First-principles data

| Compound | Space group | Case | observed | Theory | Remark | Result |
|---|---|---|---|---|---|---|
| Al$_{4}$YN$_{5}$ | R$\bar{3}$m, #166 | - | - | r²SCAN | - | directional harmonic mean hole mass ⟨1/m$_{h}$*⟩⁻¹ 0.479 m_0 |
| Re2SSe2Te | P3m1 | - | - | DFT-LDA | - | mean density of states in a window of roughly ±0.2 eV centred on E$_{F}$ 0.742 states/eV per atom |
| SnIn$_{2}$CuO$_{6}$ | P$\bar{6}$m2, #187 | - | - | HSE | - | magnetization M 0.11 μB per atom |
| LaRu4P12 | Im-3 | -1% uniaxial strain along [001] | unstrained LaRu4P12 (filled skutterudite, Im-3): band gap 0 eV (a metal, no gap) | rev-vdW-DF2 | - | computed VBM–CBM gap 0.00 eV |
| PdAuSn8 | C222 | +1.5% biaxial strain in the (001) plane | - | GGA-PBEsol | doubtful | mean density of states in a window of roughly ±0.2 eV centred on E$_{F}$ 0.441 states/eV per atom; strain energy 2.998 meV per atom |
| ZnMgSi$_{2}$O$_{6}$ | R3, #146 | - | - | GGA-PBEsol | - | computed lowest direct bandgap 4.697 eV |
| In2LiGe | F-43m | - | - | GGA-PBEsol | - | computed VBM–CBM gap 0.00 eV |
| NbTaNa$_{2}$O$_{6}$ | P4/mmm, #123 | - | - | SevenNet-0 (machine-learned potential) | - | polycrystalline shear modulus in the Voigt-Reuss-Hill approximation 97.06 GPa; aggregate Young's modulus Y (VRH) 248.2 GPa; C11 404.5 GPa; C12 78.38 GPa; C13 77.76 GPa; C33 405.5 GPa |
| PbSiAs$_{2}$ | R3m, #160 | - | - | GGA-PBEsol | - | heat of formation 0.27 eV per atom |
| Sc2Pb | P63/mmc | - | - | PET-MAD-S 1.6 (machine-learned potential) | - | atomic volume 23.4 Å³ per atom |
| SnCo$_{2}$CaO$_{6}$ | R32, #155 | - | - | GGA-PBEsol | - | atomic volume 9.8 Å³ per atom |
| MoSTe | R3m, #160 | - | - | rVV10 | - | heat of formation -0.52 eV per atom |
| Co$_{9}$EuMg$_{2}$ | P6$_{3}$/mmc, #194 | - | - | PBE+U | - | atomic volume 13.8 Å³ per atom |
| cubic gallium arsenide | - | uniaxially strained by +3% along [110], zero transverse strain | unstrained GaAs (zincblende, F-43m): band gap 1.43 eV | PBEsol0 | - | computed VBM–CBM gap 1.17 eV |
| La2Au4AgIn | R-3m | - | - | MACE-MPA-0 (machine-learned potential) | doubtful: it relaxed to a cell whose proportions differ from the given one's by over 8% | lowest zone-centre optic mode frequency (negative when imaginary) 22.54 cm⁻¹ |
| ZrCu | Cm, #8 | biaxially strained by -1.2% in the (100) plane | - | GGA-PBEsol | - | mean density of states in a window of roughly ±0.2 eV centred on E$_{F}$ 0.986 states/eV per atom; strain energy 1.495 meV per atom; ⟨σ$_{∥}$⟩ (tension positive) -1.211 GPa |
| Ti$_{2}$SrCaO$_{6}$ | Pmm2, #25 | biaxially strained by -0.5% in the (001) plane | - | GGA-PBE | - | computed lowest direct bandgap 2.500 eV |
| KF | Fm-3m | +1.6% biaxial strain in the (001) plane | unstrained KF (rocksalt, Fm-3m): band gap 10.7 eV | DFT-LDA | - | computed lowest direct bandgap 6.202 eV |
| Hf$_{2}$SrBaO$_{6}$ | R3m, #160 | - | - | rSCAN | doubtful | heat of formation -3.74 eV per atom |
| copper gallium sulfide | R$\bar{3}$m, #166 | biaxially strained by +1.5% in the (0001) plane | unstrained CuGaS2 (chalcopyrite, I-42d): band gap 2.44 eV | GGA-PBEsol | - | computed VBM–CBM gap 0.00 eV |
| AgCuCl2 | P3m1 | +2.4% biaxial strain in the (0001) plane | - | GFN1-xTB (tight binding) | - | atomic volume 24.2 Å³ per atom |
| wurtzite aluminum antimonide | P6$_{3}$mc, #186 | +2.25% (0001) biaxial strain, out-of-plane dimension fixed | - | DFT-LDA | - | lowest zone-centre optic mode frequency (negative when imaginary) 47.25 cm⁻¹ |
| Ba2TiSnO6 | P4/mmm | +1.2% uniaxial strain along [001] | - | r²SCAN | - | atomic volume 13.5 Å³ per atom |
| TeI | - | sheet, +0.75% biaxial strain in its plane | - | PBE+D3 | - | IP 5.08 eV |
| In$_{4}$YN$_{5}$ | I4/m, #87 | biaxially strained by +0.75% in the (001) plane | - | GGA-PBEsol | - | atomic volume 13.1 Å³ per atom |
| Ba3HfTi2O9 | Cmm2 | - | - | r²SCAN | doubtful | directional harmonic mean hole mass ⟨1/m$_{h}$*⟩⁻¹ 1.278 m_0 |
| Al$_{2}$BiYO$_{6}$ | R32, #155 | - | - | MACE-MPA-0 (machine-learned potential) | without LO-TO splitting | ω$_{max}$(Γ) 721 cm⁻¹ |
| cesium tetrachloropalladate(II) | P4/mmm, #123 | - | - | GGA-PBE | without LO-TO splitting | ω$_{max}$(Γ) 304 cm⁻¹ |
| ordered ZnS$_{0.5}$Se$_{0.5}$ | P3m1, #156 | - | - | LAK | doubtful: it includes the strain energy of another functional's geometry | heat of formation -0.98 eV per atom |
| sulfur | Pm$\bar{3}$m, #221 | - | - | AM05 | - | mean density of states in a window of roughly ±0.2 eV centred on E$_{F}$ 0.440 states/eV per atom; average v$_{F}$ 15.11 10⁵ m/s |
| zinc-blende indium arsenide | - | biaxially strained by +3% in the (110) plane | unstrained InAs (F-43m): band gap 0.35 eV (298 K) | r²SCAN+D4 | - | computed VBM–CBM gap 0.00 eV |
| AlInO$_{3}$ | R3c, #161 | biaxially strained by +1.5% in the (11$\bar{2}$0) plane | - | GGA-PBEsol | - | strain energy 4.312 meV per atom; ⟨σ$_{∥}$⟩ (tension positive) 4.639 GPa |